Calculated properties

crystal & symmetry & functional & calculated bandgap [eV] & experiment \\
\hline
RbPSe6 & Pca2_1, no. 29 & PBEsol & 1.7 & - \\
zinc-blende cadmium(II) selenide & - & AM05 & 0.6 & band gap 1.67 eV (zincblende) \\